DFT-PBEsol predicts that Hf2GeSiO8 (I-4m2) (on the lattice of Hf2SnSiO8) (remark: doubtful) has a computed band gap of 4.15 eV.